Calculations on TiRu3Ta2 (P-3m1) with DFT-PBEsol (remark: without LO-TO splitting) yield a maximum zone-center phonon frequency (no LO-TO splitting) of 218 cm^-1.
With DFT-PBEsol, we obtain for NaNbO2 (#194) (remark: without LO-TO splitting) a maximum zone-center phonon frequency (no LO-TO splitting) of 685 cm^-1.